Calculated properties

## LaNbO4 [Cmmm], on the lattice of YNbO4
DFT-PBEsol results
mean electron effective mass: 0.74 m_e

## delafossite LuAgO2 [R-3m]
DFT-PBEsol results
static dielectric constant: 11

## PtNi3 intermetallic [Pmmm]
MS2 results
density of states within about 0.2 eV of the Fermi level: 0.689 states/eV per atom
mean Fermi velocity: 4.195 10⁵ m/s
spin polarisation near the Fermi level: -44.88 %
largest spin moment on one atom: 0.877 μB

## Sr2CuO4 (strontium copper oxide) [I4/mmm], +3% uniaxial strain along [001]
DFT (LDA) results
remark: doubtful
density of states within about 0.2 eV of the Fermi level: 0.451 states/eV per atom

## AgSO3 [P2_1/m]
PBEsol+U+D3 results
mean electron effective mass: 0.84 m_e

## Hf3Zr3Al6C10 [P3m1], +3% biaxial strain in the (11-20) plane
DFT (r2SCAN) results
strain normal to the (11-20) plane: -1.261 %

## ordered FeP0.5As0.5 [P-6m2]
DFT-PBE results
density: 7.019 g/cm³
mean distance to the nearest neighbour: 2.330 Å
lattice constant a: 3.405 Å
lattice constant c: 5.126 Å
mean distance from the Fe site to its 8 nearest neighbours: 2.401 Å

## NaBiV4O12 (sodium bismuth vanadium oxide) [P-1], at 5 GPa
PBE0 results
calculated band gap: 3.2 eV

## CdZn2SSe2 [P3m1], at 1 GPa
HSE06@PBE results
calculated band gap: 2.3 eV

## AlPN2 [Pmma]
r2SCAN+rVV10 results
density of states within about 0.2 eV of the Fermi level: 0.228 states/eV per atom

## MoReSTe3 [P3m1], at 2 GPa
PBE+D3(BJ) results
density of states within about 0.2 eV of the Fermi level: 0.489 states/eV per atom

## NaLaO2 [R-3m]
DFT-PBEsol results
calculated band gap: 3.9 eV

## ordered Sb2S1.5Te1.5 [C2/m], +1.5% biaxial strain in the (100) plane
MACE-MPA-0+D3(BJ) (machine-learned potential) results
volume: 29 Å³/atom

## GaPO4 [I-4]
DFT (r2SCAN) results
bulk modulus: 26 GPa

## Cd5HgS3Se3 [P3m1]
revPBE results
mean electron effective mass: 0.06 m_e

## ordered Si0.5Ge0.5 [I-4m2], -0.8% biaxial strain in the (001) plane
GFN1-xTB (tight binding) results
lowest optical phonon at the zone centre (negative if imaginary): 71.69 cm⁻¹